DFT results

Calculations on BP (space group #187) with PBE yield a density of states within about 0.2 eV of the Fermi level of 0.304 states/eV per atom, a mean Fermi velocity of 15.00 10⁵ m/s and an energy relative to the wurtzite structure of 1289 meV/atom.

Calculations on W2NbC3 (space group Immm) with LAK yield a density of states within about 0.2 eV of the Fermi level of 0.424 states/eV per atom.

Calculations on Nb4C2PS (space group #187) (biaxial ε_∥ = -1.2%, (0001) plane) with PW91 yield a density of states within about 0.2 eV of the Fermi level of 0.429 states/eV per atom.

With LDA, we obtain for Zn2AgMg (space group #225) a density of states within about 0.2 eV of the Fermi level of 0.245 states/eV per atom and a mean Fermi velocity of 12.65 10⁵ m/s.

Calculations on TiCoAl2 (space group P3m1) with PW91 yield a density of states within about 0.2 eV of the Fermi level of 0.763 states/eV per atom, a spin polarisation near the Fermi level of -29.62 % and a largest spin moment on one atom of 0.524 μB.

With PBEsol, we obtain for MoW2 (space group #67) (biaxial ε_∥ = +1.2%, (001) plane) a density of states within about 0.2 eV of the Fermi level of 0.505 states/eV per atom.

With r2SCAN, we obtain for Pb3GeSn2 (space group #8) a density of states within about 0.2 eV of the Fermi level of 0.169 states/eV per atom.

Calculations on ZrTiWSi6 (space group P2) (+1.5% biaxial strain in the (001) plane) with r2SCAN yield a density of states within about 0.2 eV of the Fermi level of 0.249 states/eV per atom, an energy relative to the unstrained cell of 8.475 meV/atom and a mean in-plane stress, positive in tension of 6.026 GPa.

With PBE, we obtain for MoTiC (space group #156) a density of states within about 0.2 eV of the Fermi level of 0.631 states/eV per atom, a mean Fermi velocity of 1.995 10⁵ m/s, a Drude plasma energy (mean over directions) of 2.150 eV, a Drude plasma energy (in the basal plane) of 2.121 eV, a Drude plasma energy (along c) of 2.209 eV and a resistivity times mean free path, ρλ (mean over directions) of 20.43 10⁻¹⁶ Ω m².

Calculations on Al5Ag3 (space group #38) (+2.25% axial strain in the [001] direction) with PBEsol yield a density of states within about 0.2 eV of the Fermi level of 0.343 states/eV per atom and a uniaxial stress, positive in tension of 1.554 GPa.

With PBEsol, we obtain for Pb3Na (space group #123) (remark: doubtful) a density of states within about 0.2 eV of the Fermi level of 0.504 states/eV per atom and a mean Fermi velocity of 5.497 10⁵ m/s.

Calculations on Ta3Ge (space group #221) with LDA yield a density of states within about 0.2 eV of the Fermi level of 0.860 states/eV per atom.

With vdW-DF, we obtain for ZrNbN2 (space group #156) (applied [0001]–[1-100] shear of +2.25%) a density of states within about 0.2 eV of the Fermi level of 0.738 states/eV per atom, a mean Fermi velocity of 2.772 10⁵ m/s, an energy relative to the unstrained cell of 0.874 meV/atom and a shear stress of 0.868 GPa.

Calculations on Pd2Pt2GeSi3 (space group #6) (-2.25% [010] uniaxial strain, lateral dimensions fixed) with PBEsol yield a density of states within about 0.2 eV of the Fermi level of 0.277 states/eV per atom, an energy relative to the unstrained cell of 5.479 meV/atom and a uniaxial stress, positive in tension of -5.069 GPa.

With LAK, we obtain for ScCaSrGeO6 (space group #216) a density of states within about 0.2 eV of the Fermi level of 0.463 states/eV per atom.

With r2SCAN, we obtain for Pd6FeMn (space group #123) a density of states within about 0.2 eV of the Fermi level of 0.613 states/eV per atom, a spin polarisation near the Fermi level of -39.37 % and a largest spin moment on one atom of 4.132 μB.

With LDA, we obtain for FeCd2ClBr5 (space group #156) (biaxial ε_∥ = -2.25%, (0001) plane) a density of states within about 0.2 eV of the Fermi level of 0.554 states/eV per atom, a spin polarisation near the Fermi level of -100 % and a largest spin moment on one atom of 3.348 μB.

With r2SCAN, we obtain for Pd2SeTe (space group P-6m2) (-1% biaxial strain in the (0001) plane) a density of states within about 0.2 eV of the Fermi level of 0.525 states/eV per atom.

With revTPSS, we obtain for PtCoW2 (space group #25) (under 2 GPa pressure) a density of states within about 0.2 eV of the Fermi level of 0.555 states/eV per atom and a mean Fermi velocity of 4.567 10⁵ m/s.

With PBEsol, we obtain for rutile VO2 (space group #136) a density of states within about 0.2 eV of the Fermi level of 0.502 states/eV per atom, a spin polarisation near the Fermi level of 83.29 % and a largest spin moment on one atom of 0.801 μB.

Calculations on BiAu5 (space group #155) (+1.6% axial strain in the [1-100] direction) with PBE yield a density of states within about 0.2 eV of the Fermi level of 0.262 states/eV per atom, an energy relative to the unstrained cell of -0.064 meV/atom and a uniaxial stress, positive in tension of -0.138 GPa.

Calculations on CuIr3WTa (space group #160) with PBEsol yield a density of states within about 0.2 eV of the Fermi level of 0.850 states/eV per atom.

With revPBE, we obtain for Al2NiRu (space group #123) (applied [100]–[001] shear of +3%) a density of states within about 0.2 eV of the Fermi level of 0.344 states/eV per atom and a mean Fermi velocity of 5.321 10⁵ m/s.

Calculations on Sn3Si5 (space group #156) with PBE yield a density of states within about 0.2 eV of the Fermi level of 0.208 states/eV per atom.